Simulation summary

Crystal & Space group & Case & Functional & Remark & Result \\
\hline
pristine MgO (100) facet & - & C atom (bonded to 3 H and N; one of 4 alike) of intact adsorbed W(NtBu)2(NMe2)2, adsorbed at a surface density of 0.57 × 10¹⁴ per cm² & PBEsol ΔSCF on r²SCAN+rVV10 geometries & its lab check passed, but had no case like this & BE(C 1s) relative to E$_{vac}$ of the surface prior to adsorption (single-line experimental calibration) 289.75 eV \\
Si-O bond cleavage in Si(OH)F$_{2}$-OH by H$_{2}$F$_{3}$⁻ in aqueous solution & - & 3 additional explicit H₂O, etchant at 1 mol L⁻¹, associative reaction path & ωB97M-V/SMD//B3LYP-D4 & this method missed its lab check & ΔG$_{RC}$ relative to isolated reactants (T = 25 °C) 6.5 kJ/mol; first transition-state free energy with respect to infinitely separated reactants (silicon–fluorine bond formation and hydrogen transfer, 25 °C) 27.5 kJ/mol; relative Gibbs energy of intermediate 1 (adduct, 25 °C, separated reactants = 0) -9.2 kJ/mol; ΔG‡(TS2, H transfer) measured from the separated reactants at 25 °C 9.2 kJ/mol; relative Gibbs energy of the adduct INT2 (25 °C, separated reactants as zero) -2.0 kJ/mol; G(TS3, Si-O breaking) − ΣG(isolated reactants) at 25 °C 17.8 kJ/mol \\
cleavage of the Si–N bond of the silicon nitride cluster model Si(NHSiH$_{3}$)(NH$_{2}$)$_{2}$-NH$_{2}$ by H$_{3}$PO$_{4}$ in aqueous solution & - & 3 additional explicit H₂O, etchant at 1 mol L⁻¹, associative reaction path & PBE0-D3(BJ)/SMD//B3LYP-D4 & this method missed its lab check & Gibbs free energy change from the separated reactants to the fourth intermediate (an adduct) at 25 °C -62.3 kJ/mol; Gibbs free energy at 25 °C of adduct intermediate Int5 referenced to the infinitely separated reactants -106.1 kJ/mol \\
Cl-doped rutile GeO$_{2}$ (P42/mnm) with 2.08% of the O sites substituted (1.5×10²¹ cm⁻³) & - & periodic neutral impurities, r2SCAN lattice of the undoped host, spin-orbit coupling neglected & TASK on r²SCAN geometries & not checked against measurements & Fermi energy measured from the bottom of the conduction band 1.181 eV \\
c-BN & - & interstitial Zn (Zn$_{\mathrm{i}}$), ground-state configuration along the migration path & DFT (r2SCAN) & not checked against measurements & P$_{min}$ (q = 0), lowest principal value of the elastic dipole tensor P$_{ij}$ (P > 0 for expansion) 37.0 eV; P$_{2}$ (q = 0), elastic dipole tensor eigenvalue with P$_{1}$ ≤ P$_{2}$ ≤ P$_{3}$ (positive for expansion) 42.9 eV; elastic dipole tensor, max. principal value (q = 0, > 0 for expansion) 72.6 eV \\
non-crystalline In-Ga oxide of metal composition In:Ga = 1:1 & - & In atom (bonded to 7 O; 3.31 Å from the defect) at an O vacancy (charge +2; the missing O was bonded to 2 In and 1 Ga; nearest metals In at 1.9 Å, In at 2.3 Å, Ga at 2.6 Å, Ga at 3.1 Å and In at 3.2 Å) & DFT (r2SCAN) & not checked against measurements; a learned potential made the glass; without the cell's charged background, about 0.2 eV higher per unit of positive charge; with the core hole its sign may differ & initial-state chemical shift of the In 1s binding energy from its mean in the defect-free film -0.09 eV; In 1s binding energy shift without final-state effects, relative to the same atom in the absence of the defect 0.12 eV \\
bixbyite In$_{2}$O$_{3}$ & - & N–Ge defect pair (N$_{\mathrm{O}}$–Ge$_{\mathrm{In}}$), q = +3, point group C1 & PBEsol at r²SCAN's lattice & - & d(N–O) at the defect 1.343 angstrom \\
AlNi$_{3}$ & Pm$\bar{3}$m, No. 221 & S trapped at a vacancy of Ni, S coordination: 8 Ni + 4 Al & DFT (r2SCAN) & not checked against measurements; run without spin, though r2SCAN would give the crystal moments & ZPE-uncorrected E$_{bind}$(S_i–vacancy) with attraction taken as positive 2.62 eV; interstitial S–vacancy binding energy including zero-point energy (positive = attractive) 2.68 eV \\
a-In–Ga–Zn–O with cation ratio In:Ga:Zn = 1:2:1 & - & Ga atom (bonded to 4 O; 3.74 Å from the defect) at an O vacancy holding two H (charge 0; as two H on metals; the missing O was bonded to 1 In, 1 Ga and 1 Zn; nearest metals Zn at 1.8 Å, Ga at 2.1 Å, In at 2.6 Å, Ga at 3.1 Å and Ga at 3.2 Å) & LAK on r²SCAN geometries & such values missed their lab check; a learned potential made the glass & ⁷¹Ga quadrupole coupling constant (C_Q) 17.6 MHz \\
Si DB backed by three O atoms near the Si(001)/SiO$_{2}$ interface & - & 3.1 Å into the amorphous SiO2 from interface 1, total charge 0, reaction: Si• + HF → Si-F + H & hybrid DFT (HSE06) & one path at one site in one model; the products have a lower arrangement; not checked against measurements & reverse activation energy 1.68 eV; energy change of the reaction (products minus reactants) -0.74 eV \\
polar orthorhombic (Pca21) Hf$_{0.5}$Zr$_{0.5}$O$_{2}$ with La on 12.5% of the cation sites and Mo on 6.25% of the cation sites & - & fully relaxed, one Hf$_{13}$Zr$_{13}$La$_{4}$Mo$_{2}$O$_{64}$ SQS, uniform shift-across (SA) switching path through Pbcm, O passing through the cation planes & r²SCAN+rVV10 & not checked against measurements & ferroelectric switching barrier 155.2 meV per formula unit; energy of the switched state relative to the initial state, with the dopant sites unchanged 3.7 meV per formula unit; c-axis spontaneous polarization, half the polarization change on switching 74.9 μC cm⁻² \\
m-HfO$_{2}$ & - & vacancy–Sc defect pair (Va$_{\mathrm{O}}$–Sc$_{\mathrm{Hf}}$), charge 0, spin 1/2, on the O site with 3 Hf at a mean 2.08 Å, about C1 symmetry, nucleus: O with 3 Hf at 2.05 to 2.11 Å, 2.11 Å from the atom with the most spin & hybrid DFT (HSE06) & the sign means little, as η is near 1 & ¹⁷O quadrupolar coupling constant C$_{Q}$ -1.36 MHz; quadrupole asymmetry parameter 0.97 \\
N$_{2}$H$_{4}$ on the GaN(0001) surface with 3/4 ML OH and 1/4 ML H$_{2}$O on the top Ga atoms & - & non-dissociative adsorption, θ = 0.95 nm⁻² & r²SCAN+rVV10 & the slab has an unscreened polarization field; the surface is metastable, as it has a lower form; at best metastable, as a reacted form is lower in r2SCAN+rVV10 & net charge of the adsorbed species by Bader partitioning 0.11 e; adsorption-induced change in vacuum level, ΔE$_{vac}$ -0.98 eV \\
amorphous InGaZnO4 (cooled at 3 K/ps) & - & O atom (neighbours Ga at 1.82 Å (which has 4 O), Zn at 2.04 Å (4 O), In at 2.15 Å (5 O); 4.0 Å from the defect) at an O vacancy (charge 0; the missing O was bonded to 2 In and 1 Zn; nearest metals Zn at 1.6 Å, In at 1.9 Å, In at 1.9 Å, Ga at 3.3 Å and Zn at 3.6 Å) & LAK with a full core hole on r²SCAN geometries & such values missed their lab check; a learned potential made the glass & defect-induced shift of the same atom's O K-edge onset -0.23 eV; defect-induced shift of the same atom's O K-edge absorption centroid -0.05 eV \\
Ir(111)-O(2×2) at θ_O = 1/4 ML in fcc sites, after 7.9 nm⁻² of F adsorb & - & cell area 1.02 nm² & r²SCAN+rVV10 & a rebuilt layer, which a real surface needn't reach; this method missed its lab check on level shifts & WF 8.03 eV; ΔWF vs. unmodified surface 2.27 eV \\
polar orthorhombic (Pca21) Hf$_{0.5}$Zr$_{0.5}$O$_{2}$ with Er on 6.25% of the cation sites and compensating vacancies on 1.56% of the O sites & - & (001) thin film, in-plane biaxial strain +2%, one Hf$_{15}$Zr$_{15}$Er$_{2}$O$_{63}$ quasirandom supercell, homogeneous ferroelectric switching along the Pbcm path in which O²⁻ penetrates the cation planes & HSE06 on r²SCAN+rVV10 geometries & 4f levels left out & calculated E$_{g}$ (at the transition state) 4.65 eV \\
TSA adsorbed on bare AlN(10$\bar{1}$0) & - & non-dissociative adsorption, θ = 1.08 nm⁻² & r²SCAN+rVV10 & at best metastable, as a reacted form is lower in r2SCAN+rVV10 & net charge of the adsorbed species by Bader partitioning -0.12 e; adsorption-induced change in vacuum level, ΔE$_{vac}$ -0.63 eV \\
amorphous In-Ga-Zn oxide (In:Ga:Zn = 2:1:1) & - & O atom (neighbours Zn at 1.96 Å (which has 4 O), In at 2.12 Å (6 O), In at 2.22 Å (6 O), In at 2.32 Å (5 O); 2.15 Å from the defect) at an O vacancy (charge 0; the missing O was bonded to 3 In and 1 Zn; nearest metals In at 1.8 Å, Zn at 2.1 Å, In at 2.3 Å, In at 2.3 Å and Ga at 3.3 Å) & r²SCAN ΔSCF & not checked against measurements; a learned potential made the glass & E$_{B}$(O 1s) − ⟨E$_{B}$(O 1s, defect-free film)⟩ -0.43 eV \\
H interstitial at SiO$_{2}$/polar GaN interfaces & - & 1.6 Å into the amorphous SiO2 from interface 1, the Ga face, (0001), of GaN against SiO2, bonded to 1 O at charge +1, bonded to 1 Ga at charge -1, Fermi level at the VBM of GaN, against H2 molecules & hybrid DFT (HSE06) & one site in one model; not checked against measurements & formation energy (q = +1) -2.53 eV; formation energy (q = -1) 2.43 eV \\
V$_{2}$N & P$\bar{3}$1m, No. 162 & vacancy-mediated migration of Bi, occupying the V lattice site, associated with a missing V atom & PBEsol on r²SCAN geometries & not checked against measurements; the host rearranges differently round the pair and the lone vacancy & impurity–vacancy binding energy (positive if attractive) 3.10 eV \\
p(2×1)-O/Mo(110) (0.5 ML, threefold hollow) & - & C atom (bonded to 3 H and N; one of 4 alike) of intact adsorbed Hf(NEtMe)4, adsorbed at a surface density of 0.55 × 10¹⁴ per cm² & r²SCAN ΔSCF on r²SCAN+rVV10 geometries & not checked against measurements; at best metastable, as a reacted form is lower & core-level C 1s binding-energy shift (relative to C bonded to 3 H and N in gaseous Hf(NEtMe)4, a mean over 4 such atoms, after adding the adsorbate-free surface's work function) -0.73 eV; initial-state part of the C 1s shift (relative to C bonded to 3 H and N in gaseous Hf(NEtMe)4, a mean over 4 such atoms, after adding the adsorbate-free surface's work function) 1.21 eV; final-state (screening) part of the C 1s shift (relative to C bonded to 3 H and N in gaseous Hf(NEtMe)4, a mean over 4 such atoms, after adding the adsorbate-free surface's work function) -1.94 eV \\
lanthanum interstitial in amorphous NbN & - & relaxed from the largest voids, site-averaged & RPBE on r²SCAN geometries & the same calculation in r2SCAN missed its lab check; a learned potential made the glass; other atoms move most in some hops; single hops understate the barrier to diffusion & lowest single-hop migration barrier 1.75 eV \\
Si0.5Ge0.5(100)-(2×1), with one H on each dimer atom & - & etch step H(g) → H (on the site's neighbour Ge), with the surface's Ge-Ge parted (the first reaction of H• near the Ge-Ge back bond of (*Ge)(*Si)GeH2; once the site has reacted with 1 H2), near the site: one Ge that starts bonded to Si at 2.39, Ge at 2.43, Ge at 2.44 and Ge at 2.45 Å, 1.22 nm² cell & r²SCAN+rVV10 & not checked against measurements; one random arrangement of the alloy & ΔE (separated reactants → product) -0.86 eV \\
the aqueous oxidation of the Si-Ge bond of SiH2(OH)-GeH3 (a cluster model of SiGe) by H2O2 with NH3 & - & 3 further explicit waters, etchant at 1 mol/L, its parts already together, multistep oxidation & ωB97M-V/C-PCM//B3LYP-D4 & this method missed its lab check & ΔG$_{RC}$ relative to isolated reactants (T = 25 °C) 22.7 kJ/mol; first transition-state free energy with respect to infinitely separated reactants (silicon–oxygen bond formation and hydrogen transfer, 25 °C) 41.4 kJ/mol; ΔG of the adduct intermediate with respect to the separate reactants at 25 °C 27.0 kJ/mol; TS2 free energy at 25 °C referenced to infinitely separated reactants (Ge-O bond making, Si-Ge and O-O bond breaking, H transfer) 45.0 kJ/mol; Gibbs free energy of the product complex relative to the separated reactants at 25 °C -430.5 kJ/mol \\